First-principles data

Within RPBE, TaTiC (P3m1) is found to have a density of states within about 0.2 eV of the Fermi energy of 1.002 states/eV per atom and a ⟨vF⟩ of 2.598 10⁵ m/s.
Within WC, CdSnHg2Te4 (Pmmm, no. 47) is found to have a density of states within about 0.2 eV of the Fermi energy of 0.382 states/eV per atom.
MoReTe4 (P-6m2, no. 187) (at a pressure of 0.5 GPa) was studied in rVV10, where its density of states within about 0.2 eV of the Fermi energy equals 0.588 states/eV per atom, its spin polarisation near the Fermi level equals 23.84 % and its largest on-site spin moment equals 0.414 μB.
Within GGA-PBEsol, ThCr2Si2-type BaRh2As2 (I4/mmm, no. 139) is found to have a density of states within about 0.2 eV of the Fermi energy of 0.654 states/eV per atom, a Drude plasma energy ħω_p averaged over directions of 4.115 eV, an ωp (basal plane) of 4.068 eV, a c-axis unscreened plasma energy of 4.207 eV, a (ρλ)_avg over directions of 14.39 10⁻¹⁶ Ω m² and a ρλ perpendicular to the c-axis of 14.25 10⁻¹⁶ Ω m².
LiAg2 (P6/mmm, no. 191) was studied in GGA-PBE, where its density of states within about 0.2 eV of the Fermi energy equals 0.292 states/eV per atom and its ⟨vF⟩ equals 11.06 10⁵ m/s.
SrMg3 (P63/mmc, no. 194) (+2.25% (0001) biaxial strain) was studied in LAK, where its density of states within about 0.2 eV of the Fermi energy equals 0.609 states/eV per atom.
Within rSCAN, an atomically thin sheet of Ge3S2Te3Se is found to have a density of states within about 0.2 eV of the Fermi energy of 0.462 states/eV per atom.
HgSbSe2 (R-3m, no. 166) was studied in GGA-PBE, where its density of states within about 0.2 eV of the Fermi energy equals 0.512 states/eV per atom and its ⟨vF⟩ equals 6.676 10⁵ m/s.
Within PBE+D3(BJ), NbSeTe (P-3m1, no. 164) is found to have a density of states within about 0.2 eV of the Fermi energy of 0.995 states/eV per atom, a C11 of 121.9 GPa, a C12 of 34.42 GPa, a C13 of 18.36 GPa, a C33 of 61.09 GPa and a C44 of -6.98 GPa.
ordered CdSe0.5Te0.5 (R-3m, no. 166) was studied in r2SCAN+rVV10, where its density of states within about 0.2 eV of the Fermi energy equals 0.244 states/eV per atom, its ⟨vF⟩ equals 4.189 10⁵ m/s and its E − E(P4/nmm) equals -1.00 meV/atom.
Within GGA-PBE, CoIr3 (Pmmm, no. 47) (at the lattice parameters of CoCu3) is found to have a density of states within about 0.2 eV of the Fermi energy of 0.998 states/eV per atom.
Within GGA-PBE, La3ScC (Pm-3m, no. 221) is found to have a density of states within about 0.2 eV of the Fermi energy of 1.598 states/eV per atom.
Mn2Ir3Cu3 (P-4m2) (at 15 GPa) was studied in GGA-PBE, where its density of states within about 0.2 eV of the Fermi energy equals 0.677 states/eV per atom, its spin polarisation near the Fermi level equals 35.64 % and its largest on-site spin moment equals 2.940 μB.
Within GGA-PBE, RuPdPtNi (Pmmm) is found to have a density of states within about 0.2 eV of the Fermi energy of 1.647 states/eV per atom and a ⟨vF⟩ of 2.799 10⁵ m/s.
Within GGA-PBEsol, CuGaBTe4 (I-4, no. 82) (-3% strain applied along the [001] axis) is found to have a density of states within about 0.2 eV of the Fermi energy of 0.415 states/eV per atom.
HfTi3Si4 (Pmmm) was studied in GGA-PBE (remark: doubtful: the k-mesh, or the interpolation on it, may be too coarse), where its density of states within about 0.2 eV of the Fermi energy equals 0.555 states/eV per atom.